Simulation summary

Crystal; Space group; Case; Theory; Remark; Result
Li2CdSiTe4; I-42m, #121; -; PET-OMAD-S+D3(BJ) (machine-learned potential); without LO-TO splitting; top zone-centre optical mode 388 cm-1
BeZn3Se3Te; Pmm2, #25; -; DFT (PBEsol); -; atomic volume 22.2 Å³/atom
La6GaFeO2; Fm-3m, #225; -; PBEsol+SOC; "not the ground state; doubtful: the cell and its end members may not have kept one structure"; formation energy referenced to the Pm-3m phases of La3GaO and La3FeO 9.070 meV atom⁻¹
ZrCu4Sn; F-43m, #216; -; DFT (PBEsol); doubtful: the cell is unstable against strain in DFT; "elastic stiffness constant C11 109.8 GPa; elastic stiffness constant C12 149.6 GPa; elastic stiffness constant C44 23.98 GPa"
MgZnGeS4; I-4, #82; -; PET-OMat-S+D3(BJ) (machine-learned potential); -; "elastic stiffness constant C44 35.22 GPa; ν_VRH 0.267; longitudinal sound velocity vl (polycrystalline) 4.826 km/s; aggregate shear-wave velocity VS 2.721 km/s; Debye temperature from elastic constants 326.1 K"
Ti3In; Pm-3m, #221; -; vdW-DF3-opt1; -; enthalpy of formation -0.15 eV atom⁻¹
Ti5Fe; P4/mmm, #123; -; DFT (PBEsol); -; atomic volume 15.2 Å³/atom
La2InFeO6; R-3, #148; -; SevenNet-0+D3(BJ) (machine-learned potential); not the ground state; atomic volume 13.2 Å³/atom
BaSrPdAg; Amm2, #38; -1% biaxial strain in the (001) plane; DFT (r2SCAN); without LO-TO splitting; top zone-centre optical mode 122 cm-1
SrIn2P2; R-3m, #166; on the lattice of CaIn2P2; DFT (PBEsol); -; lowest optical phonon frequency at Γ (imaginary shown as negative) 63.52 cm-1
Ga2SiS; I-42d, #122; +2% uniaxial strain along [100]; r2SCAN+D4; -; atomic volume 21.4 Å³/atom
Ca2IrNi; R3m, #160; -; HSE06+D3(BJ); doubtful: the run may have ended in a false, metastable or unconverged electronic or spin state; lowest optical phonon frequency at Γ (imaginary shown as negative) 15.17 cm-1
CdHg2ZnS4; R3m; -; SCAN+rVV10; doubtful: it includes the strain energy of another functional's geometry; enthalpy of formation -0.51 eV atom⁻¹
Ba2Zn4Bi3P; C222, #21; +1.5% biaxial strain in the (001) plane; SOGGA; -; calculated VBM–CBM gap 0.00 eV
Sc2ZrAuCu2Al3; Amm2, #38; -; DFT (r2SCAN); -; enthalpy of formation -0.57 eV atom⁻¹
Ti3Ir2Ge3; P-62m; -; PBEsol+DMFT; -; "largest paramagnetic-state d-shell local moment at long times 0.179 μ_B; largest instantaneous d-shell magnetic moment 1.601 μ_B; mass enhancement m*/m 1.149"
InGaBP3; P3m1, #156; -; PET-OMat-S+D3(BJ) (machine-learned potential); -; "elastic stiffness constant C44 13.99 GPa; ν_VRH 0.352; HV (empirical estimate) 4.376 GPa; longitudinal sound velocity vl (polycrystalline) 5.467 km/s; aggregate shear-wave velocity VS 2.611 km/s; Debye temperature from elastic constants 329.0 K"
CuMgPtSb; F-43m, #216; -; PET-OMAD-S (machine-learned potential); -; lowest optical phonon frequency at Γ (imaginary shown as negative) 52.88 cm-1
Cu2CdPbS2Se2; Fmm2, #42; -; DFT (r2SCAN); -; atomic volume 23.7 Å³/atom
Mn5Pb; Cmmm, #65; -; DFT (PBEsol); -; bulk elastic modulus 182 GPa
La2Cr2O3S2; I4/mmm, #139; -; PET-OMat-S (machine-learned potential); not the ground state; lowest optical phonon frequency at Γ (imaginary shown as negative) -33.88 cm-1
CsK2Cu3As2; R-3m, #166; -; DFT (r2SCAN); -; static dielectric constant κ 10.9
Ca2IrZnC; P4/mmm, #123; -; vdW-DF-cx; -; atomic volume 19.1 Å³/atom
GaAl3As3Sb; Cm, #8; -1.5% biaxial strain in the (100) plane; DFT (PBEsol); -; lowest optical phonon frequency at Γ (imaginary shown as negative) 51.30 cm-1